Calculated properties

Crystal  Space group  Method  Remark  Highest phonon wavenumber at q = 0 (without LO–TO splitting) [cm⁻¹]
LaPtPdIn  No. 160  PBEsol  without LO-TO splitting  178